Compound & Symmetry & Method & Formation energy [eV per atom] \\
\hline
tetragonal CoNi₂Zn & P4/mmm, No. 123 & r2SCAN & -0.10 \\